First-principles data

| Crystal | Space group | Theory | Remark | Formation enthalpy [eV/atom] | lab value |
|---|---|---|---|---|---|
| MoO2 | Pbcn | PBEsol | - | -2.03 | MoO2 (monoclinic, P21/c): formation enthalpy -589 kJ/mol |
| dimanganese phosphide | I4/mcm | r²SCAN | - | -0.01 | - |
| RbCuSe | P63/mmc | PET-MAD-S 1.6 (machine-learned potential) | - | -0.80 | - |
| EuCu4P3 | P4/mmm | r²SCAN | - | -0.52 | - |
| SnTeSe | P3m1 | HSE06+D3(BJ) | doubtful: it includes the strain energy of another functional's geometry | -0.25 | - |
| In2GeSTe2 | P3m1 | PBEsol | - | -0.23 | - |
| IrCo4Ni2 | R3m | MACE-MPA-0 (machine-learned potential) | - | 0.07 | - |
| MnRuPt6 | Fm-3m | SevenNet-l3i5 (machine-learned potential) | - | -0.16 | - |
| ordered Cu2HfTe2.5S0.5 | Cm | MACE-MPA-0 (machine-learned potential) | - | -0.56 | - |
| MnAl2 | P4/mmm | PBEsol | - | -0.18 | - |
| Cu2TlAlSe4 | Aem2 | TM | doubtful: it includes the strain energy of another functional's geometry | -0.30 | - |
| Pb3Hg4Se2Te5 | R3m | PBEsol+D3(BJ) | doubtful: it includes the strain energy of another functional's geometry | -0.03 | - |